Simulation summary

Crystal	Space group	System	Theory	Remark	Result
Ti4Ta4W3	C2/m	(110) surface, 8.9 Å film	optPBE-vdW	-	D(E) averaged from about 0.2 eV below to about 0.2 eV above EF 1.290 states/eV per atom
(11-20)-oriented N2PSnZr4 surface	P-6m2	8.3 Å film	HSE12s	-	D(E) averaged from about 0.2 eV below to about 0.2 eV above EF 0.444 states/eV per atom
(110)-oriented SeSnTe surface	C2/m	11.4 Å film	TM	-	D(E) averaged from about 0.2 eV below to about 0.2 eV above EF 0.335 states/eV per atom
(100)-oriented NiTi2 surface	I4/mcm	11.9 Å film	BEEF-vdW	-	D(E) averaged from about 0.2 eV below to about 0.2 eV above EF 1.579 states/eV per atom
(10-10)-oriented PPd6Sb2 surface	P-62m	12.0 Å film	HSE06	-	D(E) averaged from about 0.2 eV below to about 0.2 eV above EF 0.353 states/eV per atom
MnS4Sn	P2/m	-	rVV10+SOC	-	D(E) averaged from about 0.2 eV below to about 0.2 eV above EF 0.176 states/eV per atom; largest atomic spin magnetic moment 2.858 Bohr magnetons; maximum absolute m_orb over all atomic sites 0.002 Bohr magnetons
(110)-oriented Ca5Pd4Rh surface	P4/mmm	9.9 Å film	r²SCAN	-	D(E) averaged from about 0.2 eV below to about 0.2 eV above EF 0.371 states/eV per atom
(10-10)-oriented AgRh2Sr6 surface	P-31m	12.7 Å film	r²SCAN	-	D(E) averaged from about 0.2 eV below to about 0.2 eV above EF 0.656 states/eV per atom
Ca4Se5Y	I4/mmm	-	HISS	-	D(E) averaged from about 0.2 eV below to about 0.2 eV above EF 0.143 states/eV per atom
MoSiTi	P-62m	-	HSE12s	-	D(E) averaged from about 0.2 eV below to about 0.2 eV above EF 0.630 states/eV per atom
(110)-oriented AgCu2GaS4 surface	Pmn2_1	9.7 Å film	GAM	-	D(E) averaged from about 0.2 eV below to about 0.2 eV above EF 0.758 states/eV per atom
(001)-oriented AsPd3Se surface	C2/m	19.2 Å film	HSE03	-	D(E) averaged from about 0.2 eV below to about 0.2 eV above EF 0.515 states/eV per atom
IrPt	-	(001) film, about 8 Å thick, with Ni for the outermost Ir	HSE06	-	D(E) averaged from about 0.2 eV below to about 0.2 eV above EF 0.913 states/eV per atom
TaNi3	-	(0001) film, about 13 Å thick, with Cu for the outermost Ni	vdW-DF-cx	-	D(E) averaged from about 0.2 eV below to about 0.2 eV above EF 0.984 states/eV per atom
(110)-oriented CaCuMg surface	P2_1/c	8.3 Å film	HSE06	-	D(E) averaged from about 0.2 eV below to about 0.2 eV above EF 0.478 states/eV per atom
FeRuScTa	F-43m	-	r2SCAN-L	-	D(E) averaged from about 0.2 eV below to about 0.2 eV above EF 0.218 states/eV per atom
(311)-oriented 3C-Ag surface	-	8.6 Å film	GGA-PBEsol	-	D(E) averaged from about 0.2 eV below to about 0.2 eV above EF 0.316 states/eV per atom
AgAl3Ni2	P3m1	-	GGA-PBEsol	-	D(E) averaged from about 0.2 eV below to about 0.2 eV above EF 0.432 states/eV per atom; arithmetic mean of the Voigt and Reuss shear moduli 47.56 GPa; Hill Young's modulus EH 127.0 GPa; C11 186.8 GPa; C12 106.6 GPa; C13 77.68 GPa
TiRhCu2	I4/mmm	-	WC	-	D(E) averaged from about 0.2 eV below to about 0.2 eV above EF 0.405 states/eV per atom; mean Fermi velocity ⟨vF⟩ 3.980 10⁵ m/s
Mn4MoV5	P4/mmm	-	AM05	-	D(E) averaged from about 0.2 eV below to about 0.2 eV above EF 0.601 states/eV per atom
(101)-oriented IrNi4Sc5 surface	P4/mmm	9.2 Å film	HSE06	-	D(E) averaged from about 0.2 eV below to about 0.2 eV above EF 0.444 states/eV per atom
(11-20)-oriented AsLaNZn surface	R3m	4.0 Å film	HSE06	-	D(E) averaged from about 0.2 eV below to about 0.2 eV above EF 0.713 states/eV per atom
Sc5Si2Te2	-	(001)-oriented film, about 11 Å thick (on the ordered crystal's own axes), with Y for the outermost Sc	LDA	-	D(E) averaged from about 0.2 eV below to about 0.2 eV above EF 0.963 states/eV per atom
ordered Sr0.5Ca2.5Zn2	P4/mmm	-	BEEF-vdW	-	D(E) averaged from about 0.2 eV below to about 0.2 eV above EF 0.839 states/eV per atom
(110)-oriented B2 RhZn surface	-	18.9 Å film	r2SCAN+SOC	doubtful: the k-mesh, or the interpolation on it, may be too coarse	D(E) averaged from about 0.2 eV below to about 0.2 eV above EF 0.672 states/eV per atom
(100)-oriented Ge2IrLaSi surface	I4mm	4.4 Å film	r2SCAN+SOC	-	D(E) averaged from about 0.2 eV below to about 0.2 eV above EF 0.636 states/eV per atom
(001)-oriented C2RhU2 surface	I4/mmm	18.5 Å film	optB86b-vdW	-	D(E) averaged from about 0.2 eV below to about 0.2 eV above EF 1.654 states/eV per atom; spin polarization ratio near the Fermi energy 58.12 %; largest atomic spin magnetic moment 1.233 Bohr magnetons
(001)-oriented Co8Ir surface	I4/mmm	5.3 Å film	GGA-PBEsol	-	D(E) averaged from about 0.2 eV below to about 0.2 eV above EF 1.586 states/eV per atom; spin polarization ratio near the Fermi energy -70.18 %; largest atomic spin magnetic moment 1.921 Bohr magnetons
(110)-oriented Ir4Ti4Zr5 surface	I4/m	22.4 Å film	HSE06	-	D(E) averaged from about 0.2 eV below to about 0.2 eV above EF 0.532 states/eV per atom
(110)-oriented BiScSe surface	P4/nmm	8.1 Å film	HSE06	-	D(E) averaged from about 0.2 eV below to about 0.2 eV above EF 0.505 states/eV per atom
(11-20)-oriented Al2IrLa surface	R3m	6.5 Å film	vdW-DF3-opt2	-	D(E) averaged from about 0.2 eV below to about 0.2 eV above EF 0.727 states/eV per atom
TiAg4	I4/m	-	HSEsol	doubtful: the average over energy may be far from the value at the Fermi level itself, and can even change the other way	D(E) averaged from about 0.2 eV below to about 0.2 eV above EF 0.455 states/eV per atom